{"compound": "YAl2", "space_group": "Fd-3m", "system": "at 0.5 GPa", "method": "r2SCAN", "unit-cell edge length a [Å]": 7.835, "D_calc [g/cm^3]": 3.946, "mean distance to the closest neighbouring atom [Å]": 2.930, "minimum first-shell distance around Y [Å]": 3.248, "maximum distance from Y to its first-shell neighbors [Å]": 3.393, "relative volume change [%]": -0.573, "experiment": "YAl2 (Fd-3m) at ambient pressure: density 3.933 g/cm³ (X-ray density); YAl2 (MgCu2 type (C15), Fd-3m) at ambient pressure: a = 7.86 Å"}
{"compound": "LaYB4C4", "space_group": "P4/m", "method": "PBEsol", "unit-cell edge length a [Å]": 5.364, "unit-cell parameter c [Å]": 3.713, "D_calc [g/cm^3]": 4.959, "mean distance to the closest neighbouring atom [Å]": 1.769}
{"compound": "Al4Sb3As", "space_group": "Amm2", "system": "+0.8% biaxial strain in the (001) plane", "method": "PBE", "unit-cell edge length a [Å]": 4.357, "b [Å]": 8.712, "unit-cell parameter c [Å]": 12.12, "D_calc [g/cm^3]": 3.958, "mean distance to the closest neighbouring atom [Å]": 2.606, "minimum first-shell distance around Al [Å]": 2.543}
{"compound": "TiNbCSi", "space_group": "R3m", "system": "at 6 gigapascals", "method": "r2SCAN", "unit-cell edge length a [Å]": 3.043, "unit-cell parameter c [Å]": 19.73, "D_calc [g/cm^3]": 5.694, "mean distance to the closest neighbouring atom [Å]": 2.264, "average distance from the Nb site to its 3 nearest neighbors [Å]": 2.177}
{"compound": "TiO2 (titanium dioxide)", "space_group": "P3221", "method": "PBE", "unit-cell edge length a [Å]": 5.749, "unit-cell parameter c [Å]": 6.317, "D_calc [g/cm^3]": 2.200, "mean distance to the closest neighbouring atom [Å]": 1.819, "minimum first-shell distance around Ti [Å]": 1.819, "maximum distance from Ti to its first-shell neighbors [Å]": 1.819, "experiment": "TiO2 (phase not stated): density 4.26 g/cm³"}
{"compound": "LaLuO3 (lanthanum lutetium oxide)", "space_group": "P3m1", "method": "PBE", "unit-cell edge length a [Å]": 3.764, "unit-cell parameter c [Å]": 5.996, "D_calc [g/cm^3]": 8.168}
{"compound": "H12CuSnN2O6", "space_group": "P-1", "method": "r2SCAN+D3(BJ)", "unit-cell edge length a [Å]": 4.777, "b [Å]": 5.511, "unit-cell parameter c [Å]": 6.601, "D_calc [g/cm^3]": 3.211, "mean distance to the closest neighbouring atom [Å]": 1.093, "minimum first-shell distance around Sn [Å]": 2.051}
{"compound": "HfZrV2Si2Ge2", "space_group": "Pmm2", "system": "uniaxially strained by -0.75% along [001]", "method": "PBEsol", "unit-cell edge length a [Å]": 3.977, "b [Å]": 13.51, "unit-cell parameter c [Å]": 4.719, "D_calc [g/cm^3]": 7.505, "mean distance to the closest neighbouring atom [Å]": 2.626, "minimum first-shell distance around Zr [Å]": 2.703}